Experimentally, MgScAlO4 (hexagonal, R-3m) has a linear thermal expansion coefficient of 6.2 10⁻⁶/K (along a). At the a learned potential, quasi-harmonic to first order, on a structure that the potential relaxed and DFT didn't level, MgScAlO<sub>4</sub> (magnesium scandium aluminum oxide) [P2/m] shows a mean linear thermal expansion at 300 K by a learned potential of 6.3 10⁻⁶/K, a mean linear thermal expansion from 300 to 1000 K by a learned potential of 8.1 10⁻⁶/K, a mean Grüneisen parameter at 300 K by a learned potential of 1.23 and a thermal pressure coefficient at 300 K by a learned potential of 3.32 MPa/K.
According to a learned potential, quasi-harmonic to first order, on a structure that the potential relaxed and DFT didn't, Mg2GaSbN4 [Pc] has a mean linear thermal expansion at 300 K by a learned potential of 4.5 10⁻⁶/K, a mean linear thermal expansion from 300 to 1000 K by a learned potential of 6.2 10⁻⁶/K, a mean Grüneisen parameter at 300 K by a learned potential of 0.83 and a thermal pressure coefficient at 300 K by a learned potential of 1.89 MPa/K.
Experimentally, ZnAl2O4 (Fd-3m) has a linear thermal expansion coefficient of 5.95 10⁻⁶/K (gahnite, 313 K), a Grüneisen parameter of 1.39 (spinel, powder, X-ray diffraction) and a linear thermal expansion coefficient of 8.7 10⁻⁶/K (spinel, listed for 800 °C). According to a learned potential, quasi-harmonic to first order, on a structure that the potential relaxed and DFT didn't, ZnAl2O4 spinel [Fd-3m] has a mean linear thermal expansion at 300 K by a learned potential of 5.3 10⁻⁶/K, a mean linear thermal expansion from 300 to 1000 K by a learned potential of 7.2 10⁻⁶/K, a mean Grüneisen parameter at 300 K by a learned potential of 1.15, a thermal pressure coefficient at 300 K by a learned potential of 3.39 MPa/K, a thermal expansion along a at 300 K by a learned potential of 5.3 10⁻⁶/K and a thermal expansion along b at 300 K by a learned potential of 5.3 10⁻⁶/K.
At the a learned potential, quasi-harmonic to first order, on a structure that the potential relaxed and DFT didn't level, HfTa<sub>2</sub>B<sub>4</sub> (hafnium tantalum boride) [Immm] shows a mean linear thermal expansion at 300 K by a learned potential of 5.0 10⁻⁶/K, a mean linear thermal expansion from 300 to 1000 K by a learned potential of 6.3 10⁻⁶/K, a mean Grüneisen parameter at 300 K by a learned potential of 1.52, a thermal pressure coefficient at 300 K by a learned potential of 4.18 MPa/K, a thermal expansion along a at 300 K by a learned potential of 4.4 10⁻⁶/K and a thermal expansion along b at 300 K by a learned potential of 5.9 10⁻⁶/K.
According to a learned potential, quasi-harmonic to first order, on a structure that the potential relaxed and DFT didn't, D022 TaNi3 [I4/mmm] has a mean linear thermal expansion at 300 K by a learned potential of 9.0 10⁻⁶/K, a mean linear thermal expansion from 300 to 1000 K by a learned potential of 9.5 10⁻⁶/K, a mean Grüneisen parameter at 300 K by a learned potential of 1.88, a thermal pressure coefficient at 300 K by a learned potential of 5.97 MPa/K, a thermal expansion along a at 300 K by a learned potential of 7.3 10⁻⁶/K and a thermal expansion along b at 300 K by a learned potential of 7.3 10⁻⁶/K.
At the a learned potential, quasi-harmonic to first order, on a structure that the potential relaxed and DFT didn't level, Hg<sub>2</sub>CdS<sub>3</sub> (mercury cadmium sulfide) [Cc] shows a mean linear thermal expansion at 300 K by a learned potential of 0.6 10⁻⁶/K, a mean linear thermal expansion from 300 to 1000 K by a learned potential of 1.2 10⁻⁶/K, a mean Grüneisen parameter at 300 K by a learned potential of 0.070 and a thermal pressure coefficient at 300 K by a learned potential of 0.12 MPa/K.